Simulation summary

r²SCAN run on HgAs2 in P63/mmc, hexagonal finished: density = 6.91 g/cm³, energy above competing phases = 9 meV/atom, cohesive energy = 2.05 eV/atom
r²SCAN run on ScHf2Ga3 in Amm2, orthorhombic finished: density = 8.96 g/cm³, energy above competing phases = 17 meV/atom, cohesive energy = 4.83 eV/atom, states at Fermi level = 0.57 per eV per atom
r2SCAN+rVV10 run on ordered ZnSnSb1.5As0.5 in C2, monoclinic finished: density = 5.69 g/cm³, energy above competing phases = 11 meV/atom, cohesive energy = 2.81 eV/atom
r²SCAN run on BaW4O12 in Im-3m, cubic finished: density = 7.68 g/cm³, energy above competing phases = 50 meV/atom, cohesive energy = 6.45 eV/atom, states at Fermi level = 0.16 per eV per atom